Ni2Ga2Sn in P-3m1, -3% biaxial strain in the (0001) plane | r²SCAN+SOC | volume: 15 Å³ per atom
AlFe6GaSi4 in #139 | DFT (PBEsol) | volume: 11 Å³ per atom